Computed values

[PBEsol] chalcopyrite CdSiP2, (001) biaxial strain, ε = -0.5%: mean atomic volume = 20.9 Å³/atom
[PBEsol] K2PbSe2O8 (R-3m), -2.4% biaxial strain in the (11-20) plane: total energy per atom referenced to zero strain = 4.274 meV/atom, mean in-plane stress (negative in compression) = -1.945 GPa
[PBEsol on HSE06 bands+SOC] 4H-SnS2 (P63mc): 300 K electron mobility averaged over x, y and z = 90.44 cm2/V·s, in-plane (basal) electron mobility at 300 K = 98.34 cm2/V·s, 300 K electron mobility along the crystallographic c-axis = 74.64 cm2/V·s, electron mobility at 300 K averaged over directions in the strained plane = 98.34 cm2/V·s, out-of-plane electron mobility at 300 K under in-plane strain = 74.64 cm2/V·s; vs observed: SnS2 (P-3m1): electron mobility = 46 cm²/(V s) (single crystal, 298 K, n-type, vapor transport, annealed 500 C in <1 atm sulfur), electron mobility = 50 cm²/(V s) (single crystal)
[PET-OMat-S (machine-learned potential)] SrAg2PbCl6 (R-3): compression modulus = 25 GPa
[rev-vdW-DF2] α-cristobalite GeO2 (P41212), (100) biaxial strain, ε = -1%: computed minimum direct energy gap = 3.088 eV; vs observed: unstrained GeO2 (rutile, P42/mnm): band gap = 4.6 eV
[LDA] CdSc2O4 (P-42m): computed minimum direct energy gap = 2.965 eV
[PBEsol+D3(BJ)] AgSnGaF6 (P3), (0001) biaxial strain, ε = +3% (remark: doubtful: this method may have relaxed the cell to another structure than the given one): total energy per atom referenced to zero strain = 6.407 meV/atom, mean in-plane stress (negative in compression) = 2.720 GPa
[HSE06] GeHf2Te3 (P-3m1): enthalpy of formation = -0.27 eV per atom